## w-BN (P6$_{3}$mc), (11$\bar{2}$0) surface plane, 5.1 Å slab
DFT-r2SCAN results
remark: doubtful: it includes the strain energy of another functional's geometry
surface energy σ: 2.3 J/m²

## Al4N3F3 (C2), (100) surface, 16.4 Å film
HSE06@PBE results
calculated minimum direct band gap: 2.959 eV

## Sc3YAl2N6 (C2)
DFT-PBE results
bulk modulus K: 163 GPa

## Zn$_{2}$SSe (Cm), (010) surface plane, 5.8 Å slab
PBE0@PBE results
calculated energy gap: 4.3 eV

## WRuO$_{4}$ (Cmmm)
DFT-PBEsol results
volume per atom: 11 Å^3/atom

## TaNbC$_{2}$ (P$\bar{3}$m1), Nb-site Sb, x_Sb = 12.5%
SCAN results
DOS within ~0.4 eV of E$_{F}$: 0.323 states/eV per atom

## bct Sn (I4/mmm), (100) surface plane, 6.0 Å slab
LDA (VWN) results
DOS within ~0.4 eV of E$_{F}$: 0.497 states/eV per atom

## CdSb4 (P21/c), (010) surface, 12.1 Å film
DFT (LDA) results
remark: doubtful: it includes the strain energy of another functional's geometry
surface energy σ: 0.5 J/m²

## Ta$_{2}$VC$_{3}$ (I4/mmm), Ta-site Sc, x_Sc = 25%
SCAN results
DOS within ~0.4 eV of E$_{F}$: 0.408 states/eV per atom

## GaAl$_{2}$PAs$_{2}$ (P3m1), neutral As on the Ga site, 24-atom simulation cell, with respect to the elemental phases
PET-OMat-S (machine-learned potential) results
ΔE$_{f}$: 1.9 eV

## GeSi11 (P1)
RPBE results
calculated energy gap: 0.7 eV

## Sc2In2Al3GaO12 (R3)
SevenNet-0 (machine-learned potential) results
formation enthalpy: -2.6 eV per atom